With r2SCAN, we obtain for TiSiC2 (P63mc, #186) (biaxially strained by -4.5% in the (10-10) plane, cell otherwise fixed) an average distance from each atom to its closest neighbor of 1.859 Å, a minimum first-shell coordination distance d_min of Si of 1.823 Å and a longest Si–neighbour distance in the first coordination sphere of 1.904 Å. With r2SCAN, we obtain for Sr4Br3Cl5 (Pm) (+5.4% shear strain between [100] and [010]) an average distance from each atom to its closest neighbor of 2.955 Å, a minimum first-shell coordination distance d_min of Br of 3.030 Å and a longest Br–neighbour distance in the first coordination sphere of 3.159 Å.